Simulation summary

Crystal & Space group & Case & Functional & Remark & Initial-state Mo 3d core-level binding energy shift relative to the pristine crystal for an atom 1.7 Å from the defect center [eV] & Initial-state S 2p core-level binding-energy shift relative to the perfect crystal, averaged over 2 atoms 2.7 Å from the defect center [eV] & Initial-state Mo 3d core-level binding-energy shift relative to the perfect crystal (single atom 2.8 Å from the defect center, lower value of the 2 inequivalent sites at that distance) [eV] & Initial-state Mo 3d core-level binding energy shift relative to the pristine crystal for an atom 2.8 Å from the defect center (higher value of 2 inequivalent site types at that distance) [eV] & Initial-state S 2p core-level binding-energy shift relative to the perfect crystal (single atom 3.4 Å from the defect center, lower value of the 2 inequivalent sites at that distance) [eV] & Initial-state S 2p core-level binding energy shift relative to the pristine crystal for an atom 3.4 Å from the defect center (higher value of 2 inequivalent site types at that distance) [eV] \\
\hline
molybdenite (MoS2) & P6_3/mmc & S-site F neighboring S-site Se, 2H phase, at the experimental lattice parameters, q = +1 & r²SCAN & such values missed their lab check, which had only other elements & 0.69 & 0.43 & 0.35 & 0.72 & 0.43 & 0.49 \\